First-principles data

Formula & Space group & Method & Result \\
\hline
Pd$_{2}$CoTe$_{4}$ & C2/m & r²SCAN & unsigned on-site spin magnetic moment (Co, w/ SOC) 1.57 μB \\
Pu$_{2}$SrCs$_{3}$Br$_{9}$ & P-3m1 & r2SCAN+U & unsigned on-site spin magnetic moment (Pu, w/ SOC) 5.39 μB; total spin magnetic moment with spin-orbit coupling 11.73 μB per formula unit \\